crystal	case	method	remark	result
bare Pt(111)	reaction Ru(acac)2(CO)2 → Ru(acac)(CO)2* + acac* (Ru(acac)2(CO)2 = bis(acetylacetonato)dicarbonylruthenium), 1.67 nm² cell, gas at 10 Pa	transition-state theory on rev-vdW-DF2//r2SCAN+rVV10	this method missed its lab check on sticking probabilities; a higher saddle may lie on the way; its electronic state is in doubt; the adsorbed molecule has a nearly broken bond; the product can fall back, so it assumes a further step that takes 1 s; the saddle may be that of another motion; with estimated vibrations	log10(net TOF / s⁻¹) at 150 °C, without competing reactions 0.3; log10(net TOF / s⁻¹) at 250 °C, without competing reactions 0.1; log10(net TOF / s⁻¹) at 350 °C, without competing reactions -0.1; log10(net TOF / s⁻¹) at 450 °C, without competing reactions -1.2
bare Cu(111)	reaction [C6H4N3]* + Ru(tmm)(CO)3 → [C6H4N3]Ru(tmm)(CO)2* + CO (Ru(tmm)(CO)3 = tricarbonyl(trimethylenemethane)ruthenium) at a full inhibitor layer of benzotriazole (bound by benzotriazole → C6H4N3* + ½ H2; 4.7 per nm²), 1.48 nm² cell, gas at 10 Pa	transition-state theory on r2SCAN+rVV10	not checked against measurements; from a constrained structure, not a true saddle; the final products' energy is unknown; with estimated vibrations	log10(net TOF / s⁻¹) at 150 °C, without competing reactions -48.7; log10(net TOF / s⁻¹) at 250 °C, without competing reactions -39.6; log10(net TOF / s⁻¹) at 350 °C, without competing reactions -33.4